Simulation summary

## Ta$_{2}$W$_{2}$Se$_{7}$S (Pm, #6), 2/2 SL
PBE+D3(BJ) results
mean nearest-neighbour (NN) distance of tungsten for a coordination number of 6: 2.534 Å
mean nearest-neighbour (NN) distance of tantalum for a coordination number of 6: 2.565 Å